DFT results

strontium gallium tin nitride Sr₂GaSnN (P2₁/m, no. 11), (012) slab by r2SCAN meta-GGA → work function 3.19 eV
sulvanite-type copper vanadium telluride (P4̄3m, no. 215) by r2SCAN meta-GGA → net magnetic moment 0.00 μB per atom
ordered Hf₀.₅Ti₀.₅O₂ (P2/c, no. 13), spin-restricted by r2SCAN meta-GGA → density 7.26 g/cm³, cohesive energy 7.28 eV/atom [experiment: Hf0.5Ti0.5O2 (Pbcn): density = 7.21 g/cm³]
La-Pt-Al compound LaPt₂Al₂ (P4/nmm, no. 129) by r2SCAN meta-GGA → formation energy -1.20 eV per atom